Computed values

When ordered Ga0.125Al0.875N (space group Pmm2) (+1% uniaxial strain along [001]) is calculated with rev-vdW-DF2, the computed smallest direct gap is 3.327 eV.
We ran GW (G0W0@PBEsol) on ordered W0.5Mo0.5Te2 (space group P-6m2) (at 1 GPa) and found that its computed smallest direct gap is 1.235 eV.
When TiGeO4 (space group Cmmm) (on the lattice of HfGeO4) is calculated with HSE03, the computed smallest direct gap is 2.269 eV.
We ran LDA (VWN) on ordered SnS0.5Se1.5 (space group P-3m1) (-1% biaxial strain in the (0001) plane) and found that its computed smallest direct gap is 0.831 eV.